First-principles data

r²SCAN+rVV10//rev-vdW-DF2 predicts that Si2Cl6 adsorbate on the Si-terminated (011) surface of PtSi (axis setting b < a < c) precovered with 17.7 Pt atoms per nm² (1.58 nm² cell) (remark: the same calculation in rev-vdW-DF2 missed its lab check on clean surfaces) has a surface binding energy of the adsorbate, Eb (negative if bound) of -1.03 eV.

rev-vdW-DF2 gives surface-bound CH3NC(CH3)NCH2 on aluminum-terminated NiAl(100) (remark: this method missed its lab check) a surface binding energy of the adsorbate, Eb (negative if bound) of -4.25 eV and a formation energy relative to CH4(g), NH3(g) and H2(g) of 1.89 eV.

HSE06-D3//r²SCAN+rVV10 predicts that SiHCl3 on the fully Si–H terminated Si(110) surface (coverage 0.80 per nm², intact) (remark: not checked against measurements) has an adsorption energy, negative when adsorption is favourable of -0.40 eV.

rev-vdW-DF2 gives MoBr4 adsorbed on CO-precovered Mo(110) with 10.7 CO per nm² (1.12 nm² cell) (remark: this method missed its lab check on clean surfaces; it may split as it lands; a ligand has nearly left the adsorbed molecule) a surface binding energy of the adsorbate, Eb (negative if bound) of -1.87 eV.